| crystal | system | method | remark | integrated spin density summed over all Ni sites [electrons] | integrated spin density summed over all O sites [electrons] | integrated spin density summed over all Sr sites [electrons] | integrated spin density summed over all Ti sites [electrons] |
|---|---|---|---|---|---|---|---|
| antiferrodistortive strontium titanium oxide | Ni at the Ti position, defect charge -1, electron spin 1/2, point symmetry ~C1 | PBEsol on HSE06 geometries | some of the distortion may be the host's own | 0.75 | 0.20 | 0.00 | 0.05 |